Simulation summary

We ran WC on LiCuO (I4/mmm, No. 139) and found that its calculated bandgap is 1.43 eV.

We ran PBE0@PBE on Sn₃S₅Se (P3m1, No. 156) (-1% uniaxial strain along [11-20]) and found that its calculated bandgap is 2.05 eV.